First-principles data

germanium-I, substitutional Mg (Mg_{Ge}), at the measured lattice, charge -1, spin 1/2, about Cs symmetry, nucleus: Ge with 3 Ge at 2.42 Å and 1 Mg at 2.57 Å, with the most spin; PBEsol on HSE06 geometries (remark: not fully relaxed; probably depends on the cell's size; sensitive to the k-mesh; the isotropic part lacks core polarization); ⁷³Ge isotropic HF parameter a: -12.1 MHz; ⁷³Ge dipolar hyperfine constant T (A∥ = a_iso + 2T): -7.17 MHz